ZnS (space group P63mc), +1% biaxial strain in the (0001) plane | Stillinger-Weber (force field) | strain energy 1.159 meV/atom | average in-plane stress (σxx + σyy)/2 (tensile > 0) 0.923 GPa
Cu3Mo2Ni3 (space group No. 187), +3.6% shear strain between [0001] and [11-20] | EAM (force field) (remark: doubtful: the cells may differ in a second way, such as a distortion that only some of them made, so their differences needn't come from the stated change) | strain energy -6.319 meV/atom | shearing stress -0.704 GPa